Simulation summary

* HfRu2Ge in P4/mmm: hybrid DFT (HSE06) calculated band gap 0.00 eV